| Formula | Symmetry | System | Functional | Density of states within about 0.4 eV of the Fermi energy [states/eV per atom] |
|---|---|---|---|---|
| Mg₉Si₅ | No. 176 | iridium replacing silicon (site 1 of 3), substitution level 1/10 | TM | 0.271 |
| LaPdZnGe2 | I-4m2 | neutral Ge vacancy, 25-atom cell | optPBE-vdW | 0.401 |